First-principles data

r²SCAN run on V₃Ta₃Ti₂ (Immm) finished: N(E) within ~0.2 eV of EF = 1.451 states/eV per atom
HLE16 run on GaNaSbH (P6₃mc) finished: R at 589 nm = 26.71 %, real refractive index (589 nm) = 3.064, optical extinction coefficient at a wavelength of 589 nm = 0.454, real refractive index (193 nm) = 1.511, optical extinction coefficient at a wavelength of 193 nm = 2.187
PET-MAD-S 1.6 (machine-learned potential) run on Y3InS6 (Cmc21) finished: polycrystalline shear modulus in the Voigt-Reuss-Hill approximation = 30.94 GPa, E_Hill = 80.44 GPa, ν_VRH = 0.300, polycrystalline longitudinal sound velocity = 5.183 km s⁻¹, isotropic aggregate VS = 2.770 km s⁻¹, θD from the mean sound velocity = 321.0 K
SCAN run on WTaSi₂C₄ (P3m1) (remark: doubtful: it includes the strain energy of another functional's geometry) finished: formation energy = 0.09 eV per atom
PBEsol run on PtAgNi (Imma), at 4.5 gigapascals finished: N(E) within ~0.2 eV of EF = 1.299 states/eV per atom, spin polarization near the Fermi level = -62.34 %, largest local magnetic moment (spin contribution) = 0.533 Bohr magnetons
HSE06 run on Ga₂Sc₃Na₃N₆ (P6̄), biaxially strained by +1.6% in the (0001) plane finished: calculated direct band gap = 1.062 eV
r²SCAN run on Ti4CoZn3 (P4/mmm) finished: elastic stiffness constant C33 = 154.9 GPa, elastic stiffness constant C44 = 23.81 GPa, ν_VRH = 0.391, polycrystalline longitudinal sound velocity = 5.353 km s⁻¹, isotropic aggregate VS = 2.268 km s⁻¹, θD from the mean sound velocity = 312.4 K
r²SCAN run on ZnCdMg₂Te₄ (Cm), -1.5% [001] uniaxial strain, lateral dimensions fixed finished: calculated band-gap energy = 1.97 eV
SCAN run on W₂La₂C₃ (C2/m) finished: N(E) within ~0.2 eV of EF = 0.314 states/eV per atom
PBEsol run on AlZnSr₆ (Fmmm) finished: N(E) within ~0.4 eV of EF = 0.989 states/eV per atom
r²SCAN run on rutile TaO₂ finished: formation energy = -2.83 eV per atom
HSE06 run on Mn₄NbTi₃ (Pmmm) finished: calculated band-gap energy = 0.00 eV
SevenNet-l3i5 (machine-learned potential) run on VCu₂NaS₄ (P4̄2m), ε_[110] = -1.2%, uniaxial finished: cell volume per atom = 24.5 A^3/atom
rev-vdW-DF2 run on stibnite (Sb₂S₃), +1.5% shear, axes [001] and [010] finished: CBM effective mass = 0.44 m_e
PBE0+SOC run on CaAuF5 (P-1) finished: compression modulus = 15 GPa
PBEsol run on Cd₂Pb₃S₃Te₂ (R3m) finished: cell volume per atom = 26.1 A^3/atom